Simulation summary

[optB88-vdW//rev-vdW-DF2] an adlayer of AlCl on Mo(321), 1.11 nm² cell (remark: not checked against measurements): mean adsorption energy per adsorbate (negative if bound) (0.9 per nm²) = -3.48 eV, mean adsorption energy per adsorbate (negative if bound) (1.8 per nm²) = -3.49 eV, mean adsorption energy per adsorbate (negative if bound) (2.7 per nm²) = -3.49 eV, mean adsorption energy per adsorbate (negative if bound) (3.6 per nm²) = -3.45 eV, mean adsorption energy per adsorbate (negative if bound) (5.4 per nm²) = -3.17 eV
[RPBE//rev-vdW-DF2] adsorbed CO layer on the Si-terminated (210) surface of TiSi (lattice constants b < c < a), supercell area of 0.97 nm² (remark: not checked against measurements): mean adsorption energy per adsorbate (negative if bound) (1.0 per nm²) = -0.77 eV, mean adsorption energy per adsorbate (negative if bound) (2.1 per nm²) = -0.78 eV, mean adsorption energy per adsorbate (negative if bound) (4.1 per nm²) = -0.87 eV, mean adsorption energy per adsorbate (negative if bound) (6.2 per nm²) = -0.88 eV, mean adsorption energy per adsorbate (negative if bound) (8.2 per nm²) = -0.81 eV, mean adsorption energy per adsorbate (negative if bound) (9.2 per nm²) = -0.72 eV
[rev-vdW-DF2] P(CH3)3 overlayer on θ-CuAl2(001) with Al termination, supercell area of 1.46 nm² (remark: not checked against measurements): mean adsorption energy per adsorbate (negative if bound) (0.7 per nm²) = -1.19 eV, mean adsorption energy per adsorbate (negative if bound) (1.4 per nm²) = -1.14 eV, mean adsorption energy per adsorbate (negative if bound) (2.1 per nm²) = -1.09 eV, mean adsorption energy per adsorbate (negative if bound) (2.7 per nm²) = -1.05 eV
[r2SCAN+rVV10//rev-vdW-DF2] CO(ads) on CoAl(110), mixed Al–Co termination, supercell area of 0.91 nm² (remark: not checked against measurements; at best metastable in rev-vdW-DF2; a forced packing, past saturation; lies above a mixture of thinner and denser layers in rev-vdW-DF2; the slab's lower magnetic state isn't used): mean adsorption energy per adsorbate (negative if bound) (14.3 per nm²) = -1.30 eV
[r2SCAN+rVV10//rev-vdW-DF2] PF3* on Rh(211), supercell area of 1.07 nm² (remark: the slab's lower magnetic state isn't used): mean adsorption energy per adsorbate (negative if bound) (6.6 per nm²) = -1.89 eV
[optB88-vdW//rev-vdW-DF2] NO* on Ni-terminated δ-Ni2Si(100) (b < a < c), supercell area of 1.05 nm² (remark: not checked against measurements; the surface itself rearranges; at best metastable in rev-vdW-DF2): mean adsorption energy per adsorbate (negative if bound) (15.3 per nm²) = -1.26 eV
[rev-vdW-DF2] N(CH3)3 adlayer on the Al-terminated Ni2Al3 (10-11) facet, supercell area of 1.21 nm² (remark: not checked against measurements): mean adsorption energy per adsorbate (negative if bound) (0.8 per nm²) = -1.11 eV, mean adsorption energy per adsorbate (negative if bound) (1.7 per nm²) = -1.04 eV, mean adsorption energy per adsorbate (negative if bound) (2.5 per nm²) = -0.98 eV
[rev-vdW-DF2] an adlayer of NO on Ni/Si-terminated NiSi(111), 1.16 nm² cell (remark: not checked against measurements; the surface itself rearranges; at best metastable in rev-vdW-DF2): mean adsorption energy per adsorbate (negative if bound) (10.4 per nm²) = -1.83 eV
[r2SCAN+rVV10//rev-vdW-DF2] adlayer of tmeda on Si-terminated NiSi2(111), 1.15 nm² cell, tmeda: tetramethylethylenediamine (remark: not checked against measurements; lies above a mixture of thinner and denser layers in rev-vdW-DF2): mean adsorption energy per adsorbate (negative if bound) (1.7 per nm²) = -1.40 eV
[r2SCAN+rVV10//rev-vdW-DF2] NH3 adlayer on the Sc/Si-terminated ScSi(010) surface (c < a < b), supercell area of 1.16 nm² (remark: not checked against measurements; the program warned about an electronic state): mean adsorption energy per adsorbate (negative if bound) (5.2 per nm²) = -1.01 eV, mean adsorption energy per adsorbate (negative if bound) (6.9 per nm²) = -0.98 eV, mean adsorption energy per adsorbate (negative if bound) (7.7 per nm²) = -0.86 eV
[RPBE//rev-vdW-DF2] PF3(ads) on IrAl(110), mixed Al–Ir termination, supercell area of 1.02 nm² (remark: not checked against measurements; a forced packing, past saturation): mean adsorption energy per adsorbate (negative if bound) (6.8 per nm²) = 0.13 eV, mean adsorption energy per adsorbate (negative if bound) (7.8 per nm²) = 1.03 eV
[r2SCAN+rVV10//rev-vdW-DF2] adlayer of iPr-dad on Ni(111), 1.32 nm² cell, iPr-dad: 1,4-diisopropyl-1,4-diazabutadiene (remark: not checked against measurements; its magnetic state may differ from rev-vdW-DF2's): mean adsorption energy per adsorbate (negative if bound) (1.5 per nm²) = -2.97 eV, mean adsorption energy per adsorbate (negative if bound) (2.3 per nm²) = -2.37 eV
[r2SCAN+rVV10//rev-vdW-DF2] CH2CHCHCH2* on Ir(211), supercell area of 1.09 nm² (remark: a forced packing, past saturation): mean adsorption energy per adsorbate (negative if bound) (4.6 per nm²) = -1.93 eV, mean adsorption energy per adsorbate (negative if bound) (5.5 per nm²) = -1.20 eV
[RPBE//rev-vdW-DF2] CO adlayer on Si-terminated C54-TiSi2(111), supercell area of 1.36 nm² (remark: not checked against measurements): mean adsorption energy per adsorbate (negative if bound) (0.7 per nm²) = -0.90 eV, mean adsorption energy per adsorbate (negative if bound) (2.2 per nm²) = -0.85 eV, mean adsorption energy per adsorbate (negative if bound) (4.4 per nm²) = -0.75 eV, mean adsorption energy per adsorbate (negative if bound) (6.6 per nm²) = -0.46 eV
[RPBE//rev-vdW-DF2] an adlayer of PF3 on Al/Rh-terminated RhAl(110), 1.01 nm² cell (remark: not checked against measurements): mean adsorption energy per adsorbate (negative if bound) (1.0 per nm²) = -1.19 eV, mean adsorption energy per adsorbate (negative if bound) (2.0 per nm²) = -1.16 eV, mean adsorption energy per adsorbate (negative if bound) (3.0 per nm²) = -1.17 eV, mean adsorption energy per adsorbate (negative if bound) (4.0 per nm²) = -1.16 eV, mean adsorption energy per adsorbate (negative if bound) (4.9 per nm²) = -0.75 eV, mean adsorption energy per adsorbate (negative if bound) (5.9 per nm²) = -0.30 eV
[RPBE//rev-vdW-DF2] layer of surface-bound NO on a (110) slab of tetragonal MoSi2 terminated by both Mo and Si atoms, supercell area of 1.25 nm² (remark: not checked against measurements; at best metastable in rev-vdW-DF2): mean adsorption energy per adsorbate (negative if bound) (0.8 per nm²) = -2.31 eV, mean adsorption energy per adsorbate (negative if bound) (6.4 per nm²) = -2.00 eV